formula, symmetry, theory, result
CoLi8O5F, P1, r2SCAN+U, electron density of states mass 25 m_e; effective density of conduction states at 300 K 3.2e+21 per cm³; distance to the next conduction band of its spin 0.34 eV; distance to the conduction bottom of the other spin 0.00 eV; hole mass 18 m_e; hole density of states mass 10 m_e
CuCsBr3, C2221, r2SCAN+rVV10, electron density of states mass 6.1 m_e; effective density of conduction states at 300 K 3.8e+20 per cm³; distance to the next conduction band of its spin 0.00 eV; hole mass 2.3 m_e; hole density of states mass 2.3 m_e; effective density of valence states at 300 K 8.8e+19 per cm³
Ni4MgO8, R-3m, r2SCAN+U, electron density of states mass 3.0 m_e; effective density of conduction states at 300 K 1.3e+20 per cm³; distance to the next conduction band of its spin 0.06 eV; hole mass 9.5 m_e; hole density of states mass 13 m_e; effective density of valence states at 300 K 1.1e+21 per cm³
AcLa2Tl3Te6, C2/m, r2SCAN+rVV10, electron density of states mass 1.8 m_e; effective density of conduction states at 300 K 6.2e+19 per cm³; distance to the next conduction band 0.11 eV; hole mass 0.30 m_e; hole density of states mass 0.29 m_e; effective density of valence states at 300 K 3.9e+18 per cm³
CaAgTl2Br5, Cmc21, r2SCAN+rVV10, electron density of states mass 1.4 m_e; effective density of conduction states at 300 K 4.3e+19 per cm³; distance to the next conduction band 0.61 eV; hole mass 2.6 m_e; hole density of states mass 4.1 m_e; effective density of valence states at 300 K 2.1e+20 per cm³
Ga3RbCs, I4/mmm, r²SCAN, electron density of states mass 0.37 m_e; effective density of conduction states at 300 K 5.6e+18 per cm³; distance to the next conduction band 0.40 eV; hole mass 0.60 m_e; hole density of states mass 1.3 m_e; effective density of valence states at 300 K 3.7e+19 per cm³
C17H16N2S, P-1, r2SCAN+rVV10, electron density of states mass 7.9 m_e; effective density of conduction states at 300 K 5.6e+20 per cm³; distance to the next conduction band 0.03 eV; hole mass 5.0 m_e; hole density of states mass 8.1 m_e; effective density of valence states at 300 K 5.7e+20 per cm³
BaK4F6, R-3c, r²SCAN, electron density of states mass 0.58 m_e; effective density of conduction states at 300 K 1.1e+19 per cm³; distance to the next conduction band 1.89 eV; hole mass 8.8 m_e; hole density of states mass 6.9 m_e; effective density of valence states at 300 K 4.5e+20 per cm³
Th2FeS5, C2/c, r²SCAN, electron density of states mass 9.7 m_e; effective density of conduction states at 300 K 7.6e+20 per cm³; distance to the next conduction band of its spin 0.03 eV; hole mass 4.9 m_e; hole density of states mass 6.9 m_e; effective density of valence states at 300 K 4.6e+20 per cm³
Cd3CuRb4F12, I4/mmm, r²SCAN, electron density of states mass 13 m_e; effective density of conduction states at 300 K 1.2e+21 per cm³; distance to the next conduction band of its spin 1.44 eV; distance to the conduction bottom of the other spin 1.49 eV; hole mass 3.7 m_e; hole density of states mass 2.1 m_e
LiMnO5As, P-1, r2SCAN+U, electron density of states mass 4.3 m_e; effective density of conduction states at 300 K 2.3e+20 per cm³; distance to the next conduction band of its spin 0.12 eV; hole mass 4.3 m_e; hole density of states mass 9.6 m_e; effective density of valence states at 300 K 7.5e+20 per cm³
NiAsO2, P1, r2SCAN+U, electron density of states mass 4.8 m_e; effective density of conduction states at 300 K 2.6e+20 per cm³; distance to the next conduction band of its spin 0.66 eV; hole mass 3.1 m_e; hole density of states mass 6.1 m_e; effective density of valence states at 300 K 3.8e+20 per cm³